[DFT-LDA] bilayer of α-In2Se3-type In2Te3 (fourfold side down) in AbBcA AbBcA stacking, sites lettered from the bottom, anions in capitals (remark: not checked against measurements; rough, as the gap is nearly or fully closed; a layer's own planes slip at some shifts, so it may keep its form only by symmetry): energy of this stacking minus that of AbBcA BcCaB stacking = 141.01 meV per unit cell, d_int (distance between the layers' facing atomic planes) = 4.028 Å, potential step (top vacuum minus bottom vacuum) = -1478.5 mV